Simulation summary

When a copper atom occupying a silicon lattice site in pyrite-type SiN2 (substitution level 1/8) is calculated with LAK (remark: doubtful: it includes the strain energy of another functional's geometry), the substitution energy is 5.26 eV.